DFT results

Calculations on a surface Zn atom (bonded to 4 O; 2.6 Å below the adsorbate-free surface's top heavy atom) beside the adsorbed product of the step O-GaEt2* + H2O → O-GaEt(OH)* + C2H6 (earlier: GaEt3 binds at O-H and loses Et as C2H6) on amorphous InGaZnO₄ bearing 6.9 OH groups per square nanometer (0.86 nm⁻² coverage) with r2SCAN ΔSCF on r2SCAN+rVV10 geometries (remark: its lab check passed, but had no case like this; one small patch, and a learned potential made the glass; the surface is metastable, as it has a lower form; the product may have lower forms) yield a Zn 2p3/2 binding energy shift relative to the substrate peak of 0.34 eV, a Zn 2p3/2 CLS in the initial-state approximation, relative to the substrate peak of 0.15 eV and a ΔBE_final(Zn 2p3/2) vs. substrate peak of 0.19 eV. With r2SCAN ΔSCF on r2SCAN+rVV10 geometries, we obtain for a surface Zn atom (bonded to 3 O, and to F of the adsorbate; 1.4 Å below the adsorbate-free surface's top heavy atom; one of 2 alike) beside reacted NF3 (split into NO (with O from the slab, on O) and 3 × F (on Zn)) on hydroxylated (0001) surface of wurtzite ZnO with 5.6 bridging OH groups per nm² (0.92 nm⁻² coverage) (remark: its lab check passed, but had no case like this; the slab has an unscreened polarization field; the slab's own field lowers the top's lines by roughly 0.2 eV against the substrate's; other products may be lower) a Zn 2p3/2 binding energy shift relative to the substrate peak of 0.35 eV and a Zn 2p3/2 CLS in the initial-state approximation, relative to the substrate peak of 0.07 eV. With HSE06 ΔSCF on r2SCAN+rVV10 geometries, we obtain for a Zn atom (in C2H5Zn; bonded to C, and to 2 O and Cu of the surface) of reacted ZnEt2 (split into C2H5Zn (on Cu and O) and C2H5O (with O from the slab, with no bond to the surface)) on clean Cu₂O(111) slab (0.81 nm⁻² coverage) (remark: not checked against measurements; another termination may be more stable; the surface is metastable, as it has a lower form; includes a rearrangement of the slab; other products may be lower) a ΔE_B(Zn 2p3/2) relative to Zn bonded to 2 C in gas-phase DEZ of -1.27 eV. With HSE06 ΔSCF on r2SCAN+rVV10 geometries, we obtain for a Zn atom (in C2H5Zn; bonded to C, and to 2 N of the surface) of the adsorbed product of the step N-H* + ZnEt2 → N-ZnEt* + C2H6 on AlN(101̄0) surface with every topmost Al capped by one NH₂ and every topmost N by one H (1.08 nm⁻² coverage) (remark: not checked against measurements; the product may have lower forms) a ΔE_B(Zn 2p3/2) relative to Zn bonded to 2 C in gas-phase DEZ of -2.28 eV.